| crystal | theory | remark | log10 of the backward rate constant in site⁻¹ s⁻¹ at 300 °C and unit coverages |
|---|---|---|---|
| reaction of adsorbed RuCl2(CO)3 with adsorbed Si(CH3)3 to form adsorbed RuCl(CO)3 and SiCl(CH3)3 on Ru(0001) | harmonic transition-state theory on optB88-vdW//rev-vdW-DF2 | the same calculation in rev-vdW-DF2 missed its lab check on barriers; a ligand is bound by another atom than usual; an earlier saddle may be higher | 1.7 |